TiO2 (anatase, 8 f.u. cell, 1 Sn in place of Ti), (101) film at +2% biaxial strain, space group Cm, the ideal anatase cell's axes by GGA-PBEsol (remark: the same calculation in r2SCAN+rVV10 missed its lab check; r2SCAN+rVV10 missed a lab check of how strain shifts anatase's soft mode) -> frequency of the soft mode polarized along a 125 cm-1, frequency of the soft mode polarized along b 41 cm-1, wavenumber of the soft transverse optical phonon polarised along c 154 cm-1, fractional soft-mode contribution to ε_ion along a 0.14, soft-mode fraction of the ionic dielectric constant along b 0.16, relative contribution of the soft mode to the lattice dielectric constant along c 0.11
free-standing (10-11) film of 6 cation layers cut from hexagonal (P-3m1) La2O3, indexed with a = 3.9 Å, b = 3.9 Å, c = 6.1 Å, no adsorbates by r2SCAN+rVV10 (remark: not checked against measurements) -> interlayer spacing between cation layers 1 and 2 (numbered from the surface, averaged over both faces) 3.000 angstrom, interlayer spacing between cation layers 2 and 3 (numbered from the surface, averaged over both faces) 2.939 angstrom, interlayer spacing between cation layers 3 and 4 (numbered from the surface, averaged over both faces) 2.921 angstrom
isolated neutral Cs–Hg atom pair, pair energy minus the sum of the isolated-atom energies, lowest state found by scalar-relativistic CCSD(T) (remark: not checked against measurements) -> potential energy of interaction with the atoms 0.45 Å apart 6479.3 eV, potential energy of interaction with the atoms 0.5 Å apart 4708.3 eV, potential energy of interaction with the atoms 0.6 Å apart 2644.7 eV, potential energy of interaction with the atoms 0.7 Å apart 1539.7 eV, potential energy of interaction with the atoms 0.8 Å apart 941.9 eV, potential energy of interaction with the atoms 0.9 Å apart 593.8 eV
reaction cyclo[CCCCHCHCH]* → CCHCHCHCC* on Si-terminated tetragonal WSi2(112) by optB88-vdW//rev-vdW-DF2 (remark: the same calculation in rev-vdW-DF2 missed its lab check; the barrier may be too low, as DFT didn't follow the whole path) -> reaction barrier measured from the adsorbed reactant 2.94 eV
rutile (TiO2), substitutional Pd on the Ti site by DD-RSH-CAM -> r_min(Pd–O), charge state q = -4 2.13 angstrom, Pd displacement from the ideal lattice site, charge state -4 0.01 angstrom
orthorhombic Ni2Si (space group Pnma), substitutional Al on the Si site by GGA-PBEsol (remark: not checked against measurements) -> formation energy relative to the most stable Al site in the extreme Ni-rich limit, where a native defect has zero formation energy 0.00 eV, formation energy relative to the most stable Al site in the extreme Si-rich limit, where a native defect has zero formation energy 0.81 eV, relative formation energy of Al (most stable site = 0) at chemical potentials midway between the two limits 0.00 eV
amorphous phase of In-Ga-Zn-O with 4:1:1 cation stoichiometry, 102 O atoms, quenched sample no. 4, free of defects by r²SCAN (remark: such values missed their lab check; a learned potential made the glass) -> absolute oxygen-17 quadrupolar coupling C_Q averaged over all oxygen atoms 2.98 MHz, average magnitude of C_Q(¹⁷O) for the 25 O atoms bonded to 3 metals 4.49 MHz, average magnitude of C_Q(¹⁷O) for the 77 O atoms bonded to 4 metals 2.49 MHz
acetic acid adsorbed on bare Ti(0001), coverage 0.84 per nm², reacted: split into C2H3O (on Ti) and OH (on Ti), 1 C-O bond opened by vdW-DF2 (remark: the same calculation in r2SCAN+rVV10 missed its lab check; other products may be lower) -> reactive adsorption energy from the gas (negative if exothermic) -5.66 eV
β-ZrF4 (100) surface, ligand transfer F* + AlCl2(CH3) → Cl* + AlFCl(CH3), which hands Cl to a top Zr atom (originally bonded to 6 F), in-plane supercell area: 1.54 nm2 by ωB97M-V//r2SCAN+rVV10 (remark: r2SCAN+rVV10 missed its lab check on barriers; a higher saddle may lie on the way) -> E_a from the adsorbed state 0.01 eV, transition state energy with respect to the separated reactants -1.77 eV, reverse activation barrier relative to the adsorbed products 0.18 eV, overall activation energy with desorption included, taken as the largest climb from any state to a later one 1.98 eV
cation-anion co-doped m-ZrO2 (P21/c), Gd on 12.5% of cation sites, F on 6.25% of anion sites, zero pressure, one Zr28Gd4O60F4 SQS by GGA-PBEsol (remark: not checked against measurements) -> smallest of the three pseudocubic lattice parameters 5.199 angstrom, intermediate pseudocubic lattice constant 5.237 angstrom, length of the longest pseudocubic cell edge 5.350 angstrom
4H-SiC (P63mc) with a substitutional B concentration of 1.0×10²¹/cm³ (2.08% of C lattice sites), ordered array of neutral impurities on quasi-cubic (k) sites, 4 nearest-neighbor Si, pure host's r2SCAN lattice, local symmetry 3m, spin-orbit coupling neglected by r²SCAN (remark: the same calculation in HSE06 missed its lab check; another form is close in energy, and other methods may prefer it) -> hole optical effective mass along c from the rigid bands of the pristine host at equal carrier density 1.02 m0, rigid-band in-plane (⊥ c) optical effective mass of the undoped host at the same hole density 1.11 m0
initially clean Cu(100) after adsorption of 1.0 N atoms per nm², removal of one surface atom as Cu(g), in-plane supercell area: 1.01 nm2 by r2SCAN+rVV10 (remark: not checked against measurements; an upper bound) -> removal energy at the easiest site found, with any ligands taken from the surface 5.03 eV